With r2SCAN, we obtain for Hf diffusion along the Σ7 (21-30)[0001] symmetric tilt grain boundary in hcp Ru (remark: this method missed its lab check; may depend on the cell's width) a migration barrier of the pair of substitutional Hf and a vacancy on Ru sites (along [0001]) of 2.61 eV and a migration barrier of the Hf interstitial or interstitialcy (along [0001]) of 3.29 eV.